{"formula": "V64AlSi31C32", "sg": "P-6m2", "xc": "r²SCAN", "density [g/cm³]": 5.26, "energy above competing phases [meV/atom]": 41, "cohesive energy [eV/atom]": 5.98, "states at Fermi level [per eV per atom]": 0.49}
{"formula": "Sr2PdGa", "sg": "Amm2", "xc": "r²SCAN+rVV10", "density [g/cm³]": 5.01, "energy above competing phases [meV/atom]": 22, "cohesive energy [eV/atom]": 3.39, "states at Fermi level [per eV per atom]": 0.60}
{"formula": "KFeP", "sg": "No. 129", "xc": "r²SCAN+rVV10", "density [g/cm³]": 2.66, "energy above competing phases [meV/atom]": -25, "cohesive energy [eV/atom]": 3.57, "states at Fermi level [per eV per atom]": 0.56}
{"formula": "zincospiroffite (Zn2Te3O8)", "xc": "r²SCAN", "density [g/cm³]": 5.54, "energy above competing phases [meV/atom]": -15, "cohesive energy [eV/atom]": 3.78}
{"formula": "V3Zn2N", "sg": "P4132", "xc": "r²SCAN", "density [g/cm³]": 7.13, "energy above competing phases [meV/atom]": -40, "cohesive energy [eV/atom]": 4.27, "states at Fermi level [per eV per atom]": 0.27}
{"formula": "HgMoN2", "sg": "No. 194", "xc": "r²SCAN+rVV10", "density [g/cm³]": 10.79, "energy above competing phases [meV/atom]": 189, "cohesive energy [eV/atom]": 4.27, "states at Fermi level [per eV per atom]": 0.12}
{"formula": "K2SiSe4", "sg": "No. 12", "xc": "r²SCAN+rVV10", "density [g/cm³]": 3.35, "energy above competing phases [meV/atom]": 16, "cohesive energy [eV/atom]": 3.47}
{"formula": "AgVF6", "sg": "No. 12", "xc": "r²SCAN", "density [g/cm³]": 3.93, "energy above competing phases [meV/atom]": 9, "cohesive energy [eV/atom]": 4.15}
{"formula": "Mo2AlGe3", "sg": "No. 1", "xc": "r²SCAN", "density [g/cm³]": 8.08, "energy above competing phases [meV/atom]": 17, "cohesive energy [eV/atom]": 4.60, "states at Fermi level [per eV per atom]": 0.30}
{"formula": "HgBiAs", "sg": "Pmn21", "xc": "r²SCAN+rVV10", "density [g/cm³]": 9.92, "energy above competing phases [meV/atom]": 26, "cohesive energy [eV/atom]": 2.12, "states at Fermi level [per eV per atom]": 0.10}
{"formula": "Tm4MgRu3", "sg": "No. 229", "xc": "r²SCAN", "density [g/cm³]": 10.56, "energy above competing phases [meV/atom]": 106, "states at Fermi level [per eV per atom]": 0.67}
{"formula": "Cs2AgTaTe4", "sg": "No. 70", "xc": "r²SCAN+rVV10", "density [g/cm³]": 5.48, "energy above competing phases [meV/atom]": -18, "cohesive energy [eV/atom]": 3.66}